First-principles data

| Crystal | Symmetry | Functional | Remark | E_mix (ref. Ba₆GaBiO₂ and Sr₆GaBiO₂, both P4/mmm) [meV/atom] |
|---|---|---|---|---|
| Ba₃BiGaO₂Sr₃ | P-4m2, tetragonal | DFT-PBE | doubtful: the cell and its end members may not have kept one structure | 18.52 |